Calculated properties

trigonal Pt3 S2 Se8 Sn2 (space group P3m1), tellurium replacing sulfur (next to 3 Pt), sublattice concentration 1/6; r2SCAN; N(E) within ~0.4 eV of EF 0.117 states/eV per atom
triclinic Pd5 S2 (space group P-1), neutral missing sulfur atom, 28-atom supercell; AM05; N(E) within ~0.4 eV of EF 0.634 states/eV per atom